DFT results

At the DFT-PBE level, Y3Sc3AlN7 in R3m shows an E_form of -1.63 eV per atom. At the DFT-r2SCAN level, Au5Zn in R32 (remark: doubtful: it includes the strain energy of another functional's geometry) shows an E_form of -0.06 eV per atom. At the rSCAN level, orthorhombic sodium lanthanum titanate (NaLaTi2O6) in Amm2 (remark: doubtful) shows an E_form of -3.39 eV per atom. According to DFT-PBEsol, trigonal CoPt2Si6 in P-3m1 has an E_form of -0.54 eV per atom. At the DFT-PBEsol level, RhPtCu2Al8 in C222 (remark: doubtful: it includes the strain energy of another functional's geometry) shows an E_form of -0.44 eV per atom. According to SevenNet-l3i5 (machine-learned potential), orthorhombic KLiH2O2 in Amm2 has an E_form of -1.26 eV per atom. At the DFT-PBEsol level, trigonal Pb2Zn2S3Se in P3m1 shows an E_form of -0.49 eV per atom. At the DFT-PBE level, monoclinic CsP2BiSe6 in P21 shows an E_form of -0.43 eV per atom. According to RPBE, PtPdSi2 in P21/m (remark: doubtful: it includes the strain energy of another functional's geometry) has an E_form of -0.57 eV per atom. At the LDA+SOC level, tetragonal WRuGeSi3 in P4mm (remark: doubtful: it includes the strain energy of another functional's geometry) shows an E_form of -0.25 eV per atom. At the DFT-PBE level, Au6In4SnBi in C2/m shows an E_form of -0.08 eV per atom. At the DFT (LDA) level, NaCl-type vanadium monohydride shows an E_form of -0.31 eV per atom. At the LAK level, AgCuZrS3 in Cmcm (remark: doubtful: it includes the strain energy of another functional's geometry) shows an E_form of -1.02 eV per atom. According to DFT-r2SCAN, orthorhombic Ga5P2As2Sb in Imm2 has an E_form of -0.40 eV per atom. According to DFT-PBE, hexagonal In2GaFeTe6 in P-6m2 (remark: doubtful: it includes the strain energy of another functional's geometry) has an E_form of -0.06 eV per atom. At the PET-OMat-S (machine-learned potential) level, trigonal Mo5S4Se6 in P-3m1 (remark: doubtful: it includes the strain energy of another functional's geometry) shows an E_form of -0.50 eV per atom. According to DFT (LDA), monoclinic Ga2NAs in Pm (remark: doubtful: it includes the strain energy of another functional's geometry) has an E_form of -0.21 eV per atom. According to DFT (LDA), trigonal Sb4SeS in P-3m1 (remark: doubtful: it includes the strain energy of another functional's geometry) has an E_form of -0.11 eV per atom. According to DFT-r2SCAN, monoclinic Na3Bi2 in C2/c (remark: doubtful: it includes the strain energy of another functional's geometry) has an E_form of -0.42 eV per atom. At the SevenNet-l3i5 (machine-learned potential) level, NbWSe4 in P-6m2 (remark: doubtful: it includes the strain energy of another functional's geometry) shows an E_form of -0.68 eV per atom. According to SevenNet-l3i5 (machine-learned potential), rhombohedral NaCu3O2 in R-3m has an E_form of -0.65 eV per atom. At the SevenNet-l3i5 (machine-learned potential) level, MgPtZn in Imma shows an E_form of -0.67 eV per atom. According to DFT-PBE, tetragonal Lu2VCrO6 in P4/mmm has an E_form of -2.50 eV per atom. According to DFT-PBE, trigonal CdMnTe2 in P3m1 (remark: not the ground state) has an E_form of -0.25 eV per atom. At the DFT-PBE level, cubic Li2PbIn in Fm-3m shows an E_form of -0.28 eV per atom. At the PET-OMat-S (machine-learned potential) level, trigonal YAlBN3 in P3m1 shows an E_form of -0.74 eV per atom. At the PBEsol+D3(BJ) level, rhombohedral LuAl3O6 in R3 shows an E_form of -3.36 eV per atom. At the DFT-PBEsol level, hexagonal MnCoSi in P63/mmc shows an E_form of -0.45 eV per atom. At the DFT (LDA) level, Janus SnSSe shows an E_form of -0.46 eV per atom. According to PET-MAD-S 1.6 (machine-learned potential), tetragonal ZnCd2F2Br4 in P4/mmm has an E_form of -1.45 eV per atom. At the PW91 level, monoclinic LaBiLu2O6 in Pm (remark: doubtful: it includes the strain energy of another functional's geometry) shows an E_form of -2.89 eV per atom. At the DFT-PBE level, tetragonal YIn2BN4 in I4/mmm shows an E_form of 0.09 eV per atom.